Q: What does r2SCAN give for Ba4BiAsO8 in Cmmm, #65?
A: The volume is 16.7 Å³ per atom.

Q: What does PBEsol give for Ba3HfZrTiO9 in P3m1, #156?
A: The lowest zone-center optical phonon frequency (negative if imaginary) is 84.07 cm^-1.

Experimentally, ThO2 (Fm-3m) at ambient pressure has a thermal conductivity of 10 W/(m K).
Task: estimate the PBEsol result for ThO2 in Fm-3m, #225 (at 3 GPa).
Answer: lowest zone-center optical phonon frequency (negative if imaginary) 294.7 cm^-1, average lattice thermal conductivity at 300 K 21.60 W/(m K) and κl,avg (300 K, no isotope scattering) 21.62 W/(m K)

Task: estimate the PET-MAD-S 1.6 (machine-learned potential) result for IrIn2 in P-62m, #189.
Answer: second-order elastic constant C44 54.15 GPa, Poisson's ratio from the Hill-averaged bulk and shear moduli 0.376, polycrystalline longitudinal elastic wave velocity vl 3.296 km/s, isotropic aggregate VS 1.472 km/s and ΘD (elastic) 184.2 K

Task: estimate the PBEsol result for ordered Cs0.25K0.25Rb0.5MgP in I4mm, #107.
Answer: compression modulus 27 GPa

Q: What does PET-OMAD-S+D3(BJ) (machine-learned potential) give for BeZn2SeTe2 in Imm2, #44?
A: The volume is 23.1 Å³ per atom.

Q: What does SevenNet-0+D3(BJ) (machine-learned potential) give for ordered CdSe0.6Te0.4 in Imm2, #44?
A: The lowest zone-center optical phonon frequency (negative if imaginary) is 25.11 cm^-1.

Q: What does HISS give for TiMoC in R-3m?
A: The density of electronic states g(E) within roughly 0.2 eV on either side of the Fermi level is 0.573 states/eV per atom.